DFT results

* HfTeH<sub>2</sub> (R3m): PBEsol+D3(BJ)+SOC (remark: without LO-TO splitting) highest optical phonon frequency at Γ 1339 cm^-1
* Y6InBiC2 (Fm-3m): DFT-LDA density of electronic states g(E) within roughly 0.4 eV on either side of the Fermi level 0.408 states/eV per atom